Calculations on ordered InSe0.5S0.5 [P-6m2] (+2% biaxial strain in the (0001) plane, other dimensions held) with rev-vdW-DF2 (remark: doubtful: the gap is so narrow that the bands may be crossed or inverted) yield a computed min. direct gap of 0.107 eV.

Calculations on Hf4CaSrSn2O12 [I4/mmm] with DFT-LDA yield an atomic volume of 14 Å³/atom.

Calculations on In2PBr [P-6m2] with r2SCAN meta-GGA yield a computed energy gap of 0.8 eV.

Calculations on the tungsten molybdenum nitride W2MoN3 [Imm2] (Imm2 order with 42% unlike pairs) with optB86b-vdW yield an electronic DOS in a window of about ±0.4 eV centered on the Fermi energy of 0.540 states/eV per atom.